When copper-site titanium (TiCu) in chalcopyrite CuGaTe₂ (No. 122) (1-in-8 replacement) is calculated with r2SCAN+D3(BJ)-ATM (remark: doubtful: the moment doesn't fit the electron count, so bands are partly filled on this k-mesh), the cell spin magnetic moment is 2.185 μB and the maximum atom-resolved spin moment is 1.545 μB.